the gas-phase dissociative ionization e⁻ + WOF2 → WF2⁺ + O + 2 e⁻
functional: B2GP-PLYP-D3(BJ)//ωB97X-D3(BJ)
remark: not checked against measurements
thermochemical threshold energy at 0 K: 16.19 eV

hexagonal cadmium selenide, N on the Se site, chemical potentials referenced to the elemental phases
functional: rev-vdW-DF2 with HSE06 band edges
remark: not checked against measurements
formation energy with Fermi level in mid gap: 3.08 eV
most stable charge with Fermi level in mid gap: -1 e

2×1-reconstructed (100) face of germanium with one hydrogen atom chemisorbed on every dimer atom, band of the bend of GeH bonded to three Ge (4 modes per cell) at the reacting site after the step Ge-H* + MoO2Cl2 → Ge-MoO2Cl* + HCl, supercell cross-section 1.3 nm²
functional: r2SCAN+rVV10
remark: not checked against measurements; this method's intensities are noisy on Si and Ge, and weak ones by twofold or more; the product may have lower forms
infrared intensity (per cell, field normal to the surface): 1.0 km/mol

bare Si(100), with buckled dimers (p(2×2)), C atom (bonded to O and Cr; one of 5 alike) of intact adsorbed Cr(CO)6, coverage 0.85 per nm²
functional: HSE06 ΔSCF on r2SCAN+rVV10 geometries
remark: not checked against measurements; less sure, as electrons probably drifted into a level that the hole pulls down
core-level C 1s binding-energy shift (relative to C bonded to O and Cr in gaseous Cr(CO)6): -1.56 eV

aqueous Si-N bond scission in Si(NH2)3-NHSi(OH)3 (a cluster representing silicon nitride) by HF in the presence of H3O⁺, 3 additional explicit water molecules, 1 M preassociated etchant, alternative associative pathway, not the lowest path found
functional: LC-ωPBE-D3(BJ)/SMD//B3LYP-D4
remark: this method missed its lab check; ωB97M-V's Si-N barriers are far below those from measured etch rates
Gibbs energy barrier at 25 °C (largest rise from the reactants or any minimum reached first): 85.7 kJ/mol

low quartz (silicon dioxide), Pt on the Si site, minimum-energy configuration at every charge state
functional: DD-r2SCAN
remark: not checked against measurements
relaxation volume (charge 0): 26.7 Å³

pristine Pt(111), MoO2Cl2 adsorbed on a full inhibitor layer of trimethoxy(propyl)silane (bound by Si(nPr)(OMe)3 → SiC6H15O3* + ½ H2; 1.8 per nm²), less one molecule per cell,, simulation cell cross-section 1.67 nm²
functional: transition-state theory on rev-vdW-DF2//r2SCAN+rVV10
remark: not checked against measurements; with estimated vibrations
Arrhenius activation energy of molecular desorption (400 °C): 1.43 eV
log10 of the rate constant of molecular desorption in s⁻¹ (250 °C): 3.6
log10 of the rate constant of molecular desorption in s⁻¹ (400 °C): 6.7
log10 of the rate constant of molecular desorption in s⁻¹ (550 °C): 8.6

breaking of the Sc-N bond in a cluster model of ScN, Sc(OH)2(H2O)-NHSc(OH)2(H2O), on reaction with F⁻ in the aqueous phase, microsolvated by 3 extra waters, 1 mol/L etchant, metal binds the entering ligand first
functional: ωB97M-V/SMD//B3LYP-D4
remark: this method missed its lab check; includes the metal's uptake of water; the metal may hold too few waters; forms with a further bridge, which can be much lower, were left out
Gibbs energy of the reactant complex relative to the separated reactants (25 °C): -30.5 kJ/mol
Gibbs energy of the first transition state relative to the separated reactants (Sc-F forms, 25 °C): -9.4 kJ/mol
Gibbs energy of the intermediate relative to the separated reactants (with the bond whole and a new group other than water on the metal, 25 °C): -76.0 kJ/mol
Gibbs energy of the second transition state relative to the separated reactants (Sc-N breaks and H transfer, 25 °C): -28.9 kJ/mol
Gibbs energy of the product complex relative to the separated reactants (25 °C): -108.5 kJ/mol

the gas-phase dissociative ionization e⁻ + W(CO)5(NCMe) → W(CO)5 + MeCN⁺ + 2 e⁻, NCMe: acetonitrile
functional: ωB97M-V//ωB97X-D3(BJ)
remark: not checked against measurements
thermochemical threshold energy at 0 K: 13.32 eV

amorphous InGaZnO4 of low density (5.24 g/cm³), In atom (neighbours O at 2.07, 2.13, 2.15, 2.16 and 2.21 Å; nearest metal Ga at 3.18 Å; 4.75 Å from the defect) at an O vacancy (charge +1; the missing O was bonded to 2 Ga and 1 Zn; nearest metals Ga at 1.8 Å, Ga at 1.8 Å, Zn at 2.1 Å, Zn at 2.9 Å and Zn at 3.6 Å)
functional: LAK on r2SCAN geometries
remark: not checked against measurements; a learned potential made the glass; the structure isn't a minimum in HSE06; the isotropic part lacks core polarization; this form is never the stable one in HSE06
isotropic ¹¹⁵In hyperfine coupling: 56.2 MHz
principal ¹¹⁵In hyperfine value (smallest in size): 54.8 MHz
principal ¹¹⁵In hyperfine value (middle in size): 55.0 MHz
principal ¹¹⁵In hyperfine value (largest in size): 58.6 MHz

CsCl-type PdAl, r2SCAN-optimized geometry
functional: r2SCAN+SOC + Boltzmann transport with a constant mean free path
remark: not checked against measurements
transverse orbital magnetoresistance Δρ/ρ (averaged over three axes, with field times mean free path at 100 T nm): 0.50 %
transverse orbital magnetoresistance Δρ/ρ (averaged over three axes, with field times mean free path at 1000 T nm): 13 %
longitudinal orbital magnetoresistance Δρ/ρ (averaged over three axes, with field times mean free path at 100 T nm): 0.13 %
longitudinal orbital magnetoresistance Δρ/ρ (averaged over three axes, with field times mean free path at 1000 T nm): 5.7 %

gaseous Zr(NEtMe)⁻, triplet, anion of: (ethylmethylamido)zirconium
functional: PBE0-D3(BJ)//ωB97X-D3(BJ)
remark: the singlet is spin-contaminated, so the true gap is probably about twice this
electronic energy of the singlet relative to the triplet: 0.20 eV